HfTi3C2Se2 (P3m1), N incorporated on the C sublattice (NC) (next to 3 Hf and 3 Ti), site fraction 1/8
functional: HSE
remark: doubtful: it includes the strain energy of another functional's geometry
substitution energy E_sub: -1.11 eV

rocksalt zinc oxide, Ag incorporated on the Zn sublattice (AgZn), site fraction 1/16
functional: r²SCAN
substitution energy E_sub: 3.71 eV

MgHfNiZn (F-43m), Cd incorporated on the Mg sublattice (CdMg), site fraction 1/8
functional: SevenNet-l3i5 (machine-learned potential)
substitution energy E_sub: 0.18 eV

tetragonal cesium strontium chloride, Br incorporated on the Cl sublattice (BrCl) (2-fold site), site fraction 1/18
functional: r²SCAN
substitution energy E_sub: 0.39 eV

ZrIrPt2 (P4/mmm), Na incorporated on the Zr sublattice (NaZr), site fraction 1/8
functional: r2SCAN+SOC
substitution energy E_sub: 3.90 eV

aluminum diboride (P6/mmm), F incorporated on the B sublattice (FB), site fraction 1/36
functional: BEEF-vdW
remark: doubtful: it includes the strain energy of another functional's geometry
substitution energy E_sub: 1.28 eV

MgNi4Ga3 (R-3m), Si substituting for Ga (8-fold site), 1 in 12
functional: r2SCAN+SOC
remark: doubtful: it includes the strain energy of another functional's geometry
substitution energy E_sub: -0.24 eV

Sc2Rh5B2Ge (P4/mbm), Ta incorporated on the Sc sublattice (TaSc), site fraction 1/8
functional: GGA-PBEsol
remark: doubtful
substitution energy E_sub: 1.78 eV

2H β-gallium selenide, Ir incorporated on the Ga sublattice (IrGa), site fraction 1/16
functional: PET-OMat-S+D3(BJ) (machine-learned potential)
substitution energy E_sub: 2.74 eV

1T-SnSe2 (P-3m1), B substituting for Sn, 1 in 9
functional: rVV10
substitution energy E_sub: 1.73 eV

ordered In0.25Ga0.75As (Pm), Al incorporated on the Ga sublattice (AlGa) (site 1 of 3), site fraction 1/12
functional: r²SCAN
substitution energy E_sub: -0.37 eV

CdI2-type hafnium ditelluride, Ag incorporated on the Hf sublattice (AgHf), site fraction 1/9
functional: rVV10
substitution energy E_sub: 2.94 eV